According to r2SCAN meta-GGA, Zn₂GeSiAs₄ (#82) has a calculated band gap of 0.99 eV.